Simulation summary

[RPBE] Lu₂Ni₂Al in Immm, No. 71 (remark: not checked against measurements): EPC constant λ = 0.298, a-axis transport EPC constant = 0.298, λtr (∥ b) = 0.311, transport electron-phonon coupling constant λtr along c = 0.336, Allen-Dynes logarithmic average phonon frequency = 14.0 meV